r2SCAN+rVV10 gives a surface N atom (bonded to 4 Ta, and to Si of the adsorbate; 0.4 Å above the adsorbate-free surface's top heavy atom) beside reacted SiMe3(NMe2) (split into C3H9Si (on N) and C2H6N (on Ta)) on uncovered, distorted (100) face of TaN in its cubic phase (areal coverage of 0.65 per square nanometer) (remark: the thin slab distorts; the surface is metastable, as it has a lower form; other products may be lower) a d_min(N–Ta) of 2.21 Å, a longest N–Ta bond length of 2.38 Å and a r(N_surf–Si_ads) of 1.77 Å.